DFT results

Crystal  Symmetry  Case  Method  Remark  Result
O diffusion along the Σ5 (001) twist grain boundary in bcc Mo  -  -  RPBE  the same calculation in r2SCAN missed its lab check  segregation energy referenced to the solute's lowest-energy site in bulk Mo (negative values favor segregation) -2.39 eV
Zn$_2$SnO$_4$ (P$_{4122}$) with Si at 6.25% of the Sn positions and a dopant density of 7.7×10^20 cm^-3  -  neutral dopants on a regular lattice, r2SCAN cell of the dopant-free crystal, SOC off  LAK on r2SCAN geometries  not checked against measurements  electron–dopant scattering potential (rms matrix element × cell volume) for states 0.63 Å⁻¹ apart and 1.11 eV from the band edge 38 eV Å³
am-In$_2$O$_3$  -  O atom (bonded to 3 In; 3.04 Å from the defect) at an O vacancy holding two H (charge 0; as two H on metals; the missing O was bonded to 3 In; nearest metals In at 2.2 Å, In at 2.3 Å, In at 2.4 Å, In at 3.2 Å and In at 3.2 Å)  LAK on r2SCAN geometries  such values missed their lab check; a learned potential made the glass  ¹⁷O C_Q -3.08 MHz
MoSi$_2$  I4/mmm  cleavage fracture on a (001) plane decorated with Ru_Mo substitutional defects, C11b structure, 2.44 Ru per nm² or 1 per 4 primitive cells of the plane, neutral cell, cut between atomic planes 1.33 Å apart, with Si outermost on both sides, with Ru in the crystal before cleaving  DFT (r2SCAN)  -  Bader charge on Ru -0.78 e; minimum Ru-Si distance 2.61 angstrom; length increase ΔL perpendicular to the sheet -0.03 angstrom
the gas-phase ligand exchange WO2(C2H5)Cl + Zn(C2H5)2 → WO2(C2H5)2 + Zn(C2H5)Cl  -  -  PW6B95-D3(BJ)//ωB97X-D3(BJ)  not checked against measurements; DFT didn't confirm the whole path; the saddle lies below the separated products; part of the path wasn't followed, so the barrier may be higher  enthalpy of the singlet transition state relative to the separated reactants at 298 K -49.7 kJ/mol
Al  Fm$\bar{3}$m  randomly distributed substitutional Zr on Al sites, concentration of 5.8 per 100 host sites  r2SCAN on PBEsol geometries  -  approximate relative contribution of aluminum to the PDOS at E$_F$ 69 %; approximate relative contribution of zirconium to the PDOS at E$_F$ 31 %
low-cristobalite SiO$_2$(101) (single-silanol coverage: 4.9 nm⁻²)  -  band of the O-H stretch of weakly hydrogen-bonded OH bonded to Si (the lower in wavenumber of 2 such; 2 modes per cell) at the reacting site before the step O-H* + SiMe3(OMe) → O-SiMe2(OMe)* + CH4, 1.6 nm² per periodic cell  r2SCAN+rVV10  such values missed their lab check in r2SCAN+rVV10  intensity-weighted ⟨ν̃_harm⟩ 3696 cm^-1; harmonic freq. (deuterated, H → D) 2692 cm^-1
second transition state in the aqueous cleavage of the Si-Si bond of SiHF-Si on an edge of a ten-atom cage cut from silicon and capped with H, as on a (100) face (a cluster model of silicon) by water (helped by H3PO4)  -  3 further explicit waters, etchant at 1 mol/L, associative path; at this point: Si-Si breaks  ωB97M-V/SMD//B3LYP-D4  -  Si(central)–Si(leaving) Wiberg index 0.10; net atomic charge of the silicon centre from intrinsic atomic orbitals 1.26 e; IAO partial charge of the leaving silicon atom -0.44 e